SiTe2 in #164, 2D form, 2-layer stack by PBE+D3(BJ) -> calculated band-gap energy 0.00 eV
SnO2 in #152, (0001) facet, 8.3 Å slab by HSE06+D3(BJ) -> calculated band-gap energy 3.41 eV; vs experimental value: SnO2 (P42/mnm): band gap = 3.7 eV (n-type)
InAlAsP in P3m1, (11-20) surface, 6.2 Å film by GLLB-SC -> calculated band-gap energy 2.31 eV
AlIn2P3 in #44, (010) facet, 18.2 Å slab by HSE06@PBE -> calculated band-gap energy 1.87 eV